r2SCAN+rVV10 run on AgTe3 (#229), (100) slab finished: adsorption energy of H2O calculated with this run's functional = -0.36 eV
DFT-r2SCAN run on NaLi2CrO4 (#121), (101) slab finished: adsorption energy of H2O calculated with this run's functional = -0.92 eV, adsorption energy of NH3 calculated with this run's functional = -0.75 eV, adsorption energy difference (H2O minus NH3) with the functional used in the calculation = -0.18 eV
r2SCAN+rVV10 run on Ti8O13 (#148), (11-23) slab finished: adsorption energy of H2O calculated with this run's functional = -1.19 eV